First-principles data

bare Mo(110), MoCl5 adsorbed on a full inhibitor layer of benzenethiol (bound by PhSH → C6H5S* + ½ H2; 2.0 per nm²), 1.54 nm² cell / r2SCAN+rVV10 / height of the precursor Mo atom above the topmost heavy atom of the undisturbed layer 2.8 Å / net molecular charge in the adsorbed state (Bader partitioning) -0.81 e